First-principles data

* Si: the Si(001) surface with 3 Al and 1 O added, structure e4788a: PBEsol energy change from the start -0.33 eV